DD-PBE0 on r2SCAN+rVV10 cells gives amorphous silicon oxycarbide with 9% C and no H (remark: the glass is a bond-switching model) a computed band gap measured between the tail-state edges of 8.11 eV.